DFT results

Calculations on HfZrN [P3m1] with PBEsol yield a total magnetic moment per atom of 0.0 μB/atom.
Calculations on ZnPdMgLi [F4̄3m] with PBEsol yield a total magnetic moment per atom of 0.0 μB/atom.
Calculations on Ti₄Na₂O₉ [C2/m] with r²SCAN yield a total magnetic moment per atom of 0.0 μB/atom.
With r²SCAN, we obtain for NiZrSiH [P3m1] a total magnetic moment per atom of 0.0 μB/atom.
Calculations on CaBi2Te4 [R-3m] with r2SCAN+rVV10 yield a total magnetic moment per atom of 0.0 μB/atom.
With HSE06, we obtain for monoclinic perovskite ScBiO₃ a total magnetic moment per atom of 0.0 μB/atom.
Calculations on Bi₃PdZr₅ [P6₃/mcm] with r²SCAN yield a total magnetic moment per atom of 0.0 μB/atom.
Calculations on Tl₃Au₂K₃ [P6̄2m] with r2SCAN+rVV10 yield a total magnetic moment per atom of 0.0 μB/atom.
With r2SCAN+rVV10, we obtain for FrLi(N3)2 [I-42d] a total magnetic moment per atom of 0.0 μB/atom.
Calculations on Hg2SnCl6 [P-1] with r²SCAN yield a total magnetic moment per atom of 0.0 μB/atom.
Calculations on CsCO₂N₄ [P1̄] with r²SCAN yield a total magnetic moment per atom of 0.0 μB/atom.
With PBEsol, we obtain for Mo₂B [Cmcm] a total magnetic moment per atom of 0.0 μB/atom.
Calculations on Bi₄PdBa₂ [Amm2] with r²SCAN yield a total magnetic moment per atom of 0.0 μB/atom.
With r²SCAN, we obtain for Bi₂NiZr₆ [P6̄2m] a total magnetic moment per atom of 0.0 μB/atom.
With r²SCAN, we obtain for Cu₃Na₃N₂ [R32] a total magnetic moment per atom of 0.0 μB/atom.
Calculations on BiNaO₂ [C2/c] with r2SCAN+D3 yield a total magnetic moment per atom of 0.0 μB/atom.
With r²SCAN, we obtain for NbRb₂O₃F [I4mm] a total magnetic moment per atom of 0.0 μB/atom.
With PBEsol, we obtain for Zn₂Mg₂La [I4/mmm] a total magnetic moment per atom of 0.0 μB/atom.
With r2SCAN+U, we obtain for double perovskite CrSr₂SbO₆ [C2/m] a total magnetic moment per atom of 0.0 μB/atom.
Calculations on LaAlTeO6 [P312] with r²SCAN yield a total magnetic moment per atom of 0.0 μB/atom.
With r²SCAN, we obtain for Cd₃Mg [Imm2] a total magnetic moment per atom of 0.0 μB/atom.
Calculations on CoK₃O₄ [I4̄3m] with r2SCAN+U yield a total magnetic moment per atom of 0.0 μB/atom.
With r²SCAN, we obtain for CsZnSb(SO4)3 [P63] a total magnetic moment per atom of 0.0 μB/atom.
Calculations on orthorhombic-II ZrO₂ with PBE0 yield a total magnetic moment per atom of 0.0 μB/atom.